Calculated properties

harmonic transition-state theory on r²SCAN+rVV10//rev-vdW-DF2 predicts that the reaction CHNC(CH3)NC* + O* → CNC(CH3)NC* + OH* on Ni(111) (remark: the same calculation in rev-vdW-DF2 missed its lab check on barriers) has a lg(k_f/s⁻¹) at 200 °C, site-normalised, unit coverages of 4.8, a lg(k_f/s⁻¹) at 300 °C, site-normalised, unit coverages of 6.4, a lg(k_f/s⁻¹) at 400 °C, site-normalised, unit coverages of 7.6 and a lg(k_rev/s⁻¹) at 300 °C, site-normalised, unit coverages of -0.4. HSE06-D3//r²SCAN+rVV10 predicts that Ti(NMe2)4 adsorbed on hydroxylated monoclinic ZrO2(-111), with 4.5 bridging OH per nm² (intact molecule, surface coverage 0.75 nm^-2) (remark: not checked against measurements; a bond of the surface opens) has an adsorption energy E_ads (negative = exothermic) of -2.03 eV. PBE0-D3(BJ)/SMD//B3LYP-D4 with no outer waters predicts that the aqueous conversion of [Mn(OH)(H2O)5]⁺ (octahedral, sextet) to [Mn(OH)(H2O)4]⁺ (trigonal bipyramidal, sextet) (balanced by liquid water) (remark: not checked against measurements) has a standard Gibbs free energy change at 25 °C of 2.5 kJ mol⁻¹. HSE06 on r²SCAN+rVV10 geometries predicts that Ca-doped rutile TiO₂ with 1 Ca replacing Ti and 1 O vacancy per 8 formula units (space group Cm, lowest-energy configuration sampled, fully relaxed at zero pressure) (remark: not checked against measurements) has a computed electronic band gap of 4.00 eV. r2SCAN meta-GGA predicts that an O atom (of a hydroxyl; neighbours Ga at 1.94 Å (which has 4 O), Zn at 2.25 Å (4 O), In at 2.27 Å (5 O); H at 0.974 Å; 0.97 Å from the defect) at interstitial H (charge -1; as a hydroxyl; nearest metals Ga at 2.5 Å, In at 2.8 Å, Zn at 2.8 Å, Zn at 3.2 Å and Ga at 3.3 Å) in In-Ga-Zn oxide (amorphous, 3:1:2 metal atomic ratio) (remark: not checked against measurements; a learned potential made the glass; it may ionize in a larger cell; metals trap two of the electrons, and in HSE06 such forms are almost never as stable as charge +1; without the cell's charged background, about 0.2 eV higher per unit of positive charge; with the core hole its sign may differ) has an initial-state oxygen 1s core-electron binding energy minus its mean value in the film without defects of 1.83 eV and an O 1s binding energy shift in the initial-state approximation, relative to the same atom without the defect of 1.60 eV. HSE06//r²SCAN+rVV10 gives the reaction O(g) → O(surface) on H-passivated Si₀.₅Ge₀.₅(100)-2×1 (1 H/dimer atom) at an added O coverage of 13.1 atoms nm⁻² (cell area 1.23 nm²) (remark: r2SCAN+rVV10 missed its lab check on metals; a rebuilt layer, which a real surface needn't reach; one random arrangement of the alloy) an integral reaction energy at this coverage, averaged from zero coverage of -6.41 eV. r2SCAN meta-GGA gives an O atom (bonded to 2 In and 1 Ga; to 2 In, 1 Ga and 1 Zn without the defect; 2.77 Å from the defect) at interstitial H (charge +1; as a hydroxyl; nearest metals Ga at 2.5 Å, In at 2.6 Å, In at 2.7 Å, In at 2.9 Å and Ga at 2.9 Å) in amorphous InGaZnO₄ (a-InGaZnO₄) (remark: not checked against measurements; a learned potential made the glass; includes a lasting rearrangement of the glass; without the cell's charged background, about 0.2 eV higher per unit of positive charge; with the core hole its sign may differ) an initial-state oxygen 1s core-electron binding energy minus its mean value in the film without defects of -0.11 eV and an O 1s binding energy shift in the initial-state approximation, relative to the same atom without the defect of -0.08 eV. ωB97M-V//ωB97X-D3(BJ) gives gas-phase elimination of an atomic bromine anion from CFClBr⁻ to leave CFCl (remark: not checked against measurements) a 0 K dissociation energy of 0.72 eV. r²SCAN ΔSCF predicts that a V_Ga-V_O pair in β-gallia (charge -1, on the Ga site with 4 O at 1.84 to 1.87 Å, the Ga site with 4 O at 1.84 to 1.87 Å, the O site with 3 Ga at 1.84 to 1.94 Å and the Ga site with 4 O at 1.84 to 1.87 Å, atom: Ga with 6 O at 1.93 to 2.03 Å, part of the defect) (remark: such values missed their lab check, which had only other elements) has a Ga 2p BE shift referenced to the mean over Ga sites in the pristine host of -0.61 eV, an initial-state Ga 2p binding-energy shift with respect to the Ga site average in the pristine crystal of -0.64 eV and a final-state relaxation contribution to the Ga 2p BE shift from the perfect-lattice Ga site average of 0.03 eV. r²SCAN+rVV10 on rescaled rev-vdW-DF2 geometries gives inward diffusion of H at the Ir(111) surface (the most weakly bound atom of an adsorbed layer of 10.3 H atoms/nm² (6 per cell), with the others left on the surface, from its most stable site on the surface to that up to 2.15 Å deep) (remark: not checked against measurements; a lower route may have been missed; the saddle leads to a state with another adatom moved) an overall ΔE‡ (no ZPE correction) of 1.52 eV. rev-vdW-DF2 predicts that the decomposition of SiH₃F* into SiH₂F* and H* over the Mo/Si-terminated (110) facet of MoSi₂ in its tetragonal phase (remark: not checked against measurements) has a reaction energy E_rxn, non-interacting separate adsorbates of -0.03 eV. HSE06 hybrid DFT predicts that monoclinic P21/c ZrO₂ doped with 18.8% Ti on the cation sites (stress-free, Zr₂₆Ti₆O₆₄ SQS supercell, one configuration) (remark: not checked against measurements) has a one third of the trace of the optical dielectric tensor of 4.70.